Computed values

zircon-type HfSiO₄, B-on-Si substitution paired with a F-on-O substitution (B_{Si}–F_{O}), charge +1, spin 1/2, about Cs symmetry, nucleus: O with 1 Si at 1.63 Å and 2 Hf at 2.09 to 2.34 Å, 2.85 Å from the atom with the most spin, mean of 2 alike | PBEsol on HSE06 geometries | ¹⁷O A_iso -2.48 MHz | ¹⁷O anisotropic HFCC A_aniso (A∥ = A_iso + 2A_aniso) -4.58 MHz | Voronoi spin population of the atom 0.028 electrons
ordered Hf₀.₅Zr₀.₅O₂ [Pc], Au-on-Hf substitution (Au_{Hf}), polar orthorhombic phase, Hf and Zr in alternate (001) planes, charge 0, spin 1/2, about C1 symmetry, nucleus: O with 2 Zr at 2.06 to 2.13 Å and 1 Au at 2.20 Å, with the most spin | hybrid DFT (HSE06) | ¹⁷O A_iso -69.7 MHz | ¹⁷O anisotropic HFCC A_aniso (A∥ = A_iso + 2A_aniso) -73.9 MHz | ¹⁷O nuclear quadrupole coupling e²Qq/h -9.31 MHz | asymmetry parameter of the electric-field-gradient (EFG) tensor 0.32 | Voronoi spin population of the atom 0.448 electrons | local s-channel spin population (PAW-sphere projection) 0.012 electrons
alpha-Al2O3 [R-3c], Cr on Al's site, charge +2, spin 1/2, about C1 symmetry, nucleus: O with 3 Al at 1.88 to 2.02 Å and 1 Cr at 1.94 Å, 1.94 Å from the atom with the most spin | r2SCAN on HSE06 geometries (remark: in a test radical the isotropic part was over 25% off the all-electron value) | ¹⁷O A_iso 0.32 MHz | ¹⁷O anisotropic HFCC A_aniso (A∥ = A_iso + 2A_aniso) 2.49 MHz
baddeleyite-type HfO₂, Si-on-Hf substitution paired with a Si-on-Hf substitution (Si_{Hf}–Si_{Hf}), charge +1, spin 1/2, about C1 symmetry, nucleus: O with 1 Si at 1.75 Å and 2 Hf at 2.27 to 2.59 Å, with the most spin | hybrid DFT (HSE06) | ¹⁷O A_iso -58.5 MHz | ¹⁷O anisotropic HFCC A_aniso (A∥ = A_iso + 2A_aniso) -83.9 MHz | ¹⁷O nuclear quadrupole coupling e²Qq/h 7.95 MHz | asymmetry parameter of the electric-field-gradient (EFG) tensor 0.72 | Voronoi spin population of the atom 0.515 electrons | local s-channel spin population (PAW-sphere projection) 0.011 electrons
monoclinic ZrO₂ [P2₁/c], C-on-O substitution paired with a Nb-on-Zr substitution (C_{O}–Nb_{Zr}), charge 0, spin 1/2, on the O site with 4 Zr at a mean 2.21 Å, about C1 symmetry, nucleus: O with 1 Nb at 2.03 Å and 2 Zr at 2.10 to 2.16 Å, 2.74 Å from the atom with the most spin | DD-PBE0 on HSE06 geometries (remark: this charge is never the stable one) | ¹⁷O A_iso -6.57 MHz | ¹⁷O anisotropic HFCC A_aniso (A∥ = A_iso + 2A_aniso) -2.88 MHz | ¹⁷O nuclear quadrupole coupling e²Qq/h -1.65 MHz | Voronoi spin population of the atom 0.016 electrons
α-quartz SiO₂, Zr-on-Si substitution paired with interstitial O (Zr_{Si}–Oᵢ), charge +1, spin 1/2, about C1 symmetry, nucleus: O with 1 Si at 1.61 Å and 1 Zr at 1.92 Å, 2.63 Å from the atom with the most spin | DD-PBE0 on HSE06 geometries | ¹⁷O A_iso -3.42 MHz | ¹⁷O anisotropic HFCC A_aniso (A∥ = A_iso + 2A_aniso) -3.29 MHz | ¹⁷O nuclear quadrupole coupling e²Qq/h -2.75 MHz | Voronoi spin population of the atom 0.015 electrons
beta-Ga₂O₃ [C2/m], Ta-on-Ga substitution (Ta_{Ga}), charge +1, spin 1/2, on the Ga site with 6 O at a mean 2.00 Å, about Cs symmetry, nucleus: O with 2 Ga at 1.85 to 1.97 Å and 1 Ta at 2.01 Å, 2.01 Å from the atom with the most spin, mean of 2 alike | r2SCAN on HSE06 geometries (remark: sensitive to the k-mesh; in a test radical the isotropic part was over 25% off the all-electron value) | ¹⁷O A_iso -4.07 MHz | ¹⁷O anisotropic HFCC A_aniso (A∥ = A_iso + 2A_aniso) -3.76 MHz
anatase TiO₂ [I4₁/amd], F-on-O substitution paired with an Y-on-Ti substitution (F_{O}–Y_{Ti}), charge +1, spin 1/2, about C2v symmetry, nucleus: O with 2 Ti at 2.13 to 2.14 Å and 1 Y at 2.33 Å, with the most spin | DD-PBE0 on HSE06 geometries (remark: a lower, rearranged state exists) | ¹⁷O A_iso -41.5 MHz | ¹⁷O anisotropic HFCC A_aniso (A∥ = A_iso + 2A_aniso) -126 MHz | ¹⁷O nuclear quadrupole coupling e²Qq/h -14.1 MHz | Voronoi spin population of the atom 0.863 electrons
ZrSiO4 [I41/amd], F on O's site next to N on O's site, charge -1, spin 1/2, about Cs symmetry, nucleus: O with 1 Si at 1.61 Å and 2 Zr at 2.19 to 2.21 Å, 2.21 Å from the atom with the most spin, mean of 2 alike | hybrid DFT (HSE06) (remark: this charge is never the stable one) | ¹⁷O A_iso 6.01 MHz | ¹⁷O anisotropic HFCC A_aniso (A∥ = A_iso + 2A_aniso) -1.88 MHz | Voronoi spin population of the atom 0.041 electrons | local s-channel spin population (PAW-sphere projection) -0.001 electrons | PAW-sphere p spin population of the atom 0.002 electrons
rocksalt MgO, Li-on-Mg substitution (Li_{Mg}), charge 0, spin 1/2, about C4v symmetry, nucleus: O with 6 Mg at 2.08 to 2.14 Å, 2.94 Å from the atom with the most spin, mean of 4 alike | DD-PBE0 on HSE06 geometries (remark: HSE06, which gave the structure, may spread the hole too far) | ¹⁷O A_iso -2.56 MHz | ¹⁷O anisotropic HFCC A_aniso (A∥ = A_iso + 2A_aniso) -5.16 MHz | ¹⁷O nuclear quadrupole coupling e²Qq/h -0.78 MHz | Voronoi spin population of the atom 0.028 electrons
cubic Y₂O₃, missing Y atom paired with an interstitial H atom (v_{Y}–Hᵢ), charge -1, spin 1/2, on the Y site with 6 O at a mean 2.28 Å, about C1 symmetry, nucleus: O with 4 Y at 2.28 to 2.35 Å, 2.81 Å from the atom with the most spin | hybrid DFT (HSE06) (remark: this charge is never the stable one) | ¹⁷O A_iso -13.6 MHz | ¹⁷O anisotropic HFCC A_aniso (A∥ = A_iso + 2A_aniso) -11.2 MHz | Voronoi spin population of the atom 0.063 electrons | local s-channel spin population (PAW-sphere projection) 0.002 electrons | PAW-sphere p spin population of the atom 0.059 electrons